Computed values

DFT-HSE06 run on tetragonal ScTiCu4GaAl [P4/mmm, #123], Ge dopant on an Al site, 1 in 4 finished: energy of substitution = 0.52 eV
PET-OMat-S (machine-learned potential) run on tetragonal V4Rh4Co [I4/mmm, #139], Au dopant on a Rh site, 1 in 12 finished: energy of substitution = 0.86 eV
r²SCAN+D3(BJ) run on trigonal Mg3Zn5S8 [P3m1, #156], P dopant on a S site (site 5 of 8), 1 in 24 (remark: doubtful: it includes the strain energy of another functional's geometry) finished: energy of substitution = 3.91 eV
PET-OMAD-S (machine-learned potential) run on monoclinic In2Ge2O7, Zr dopant on an In site, 1 in 6 finished: energy of substitution = -4.83 eV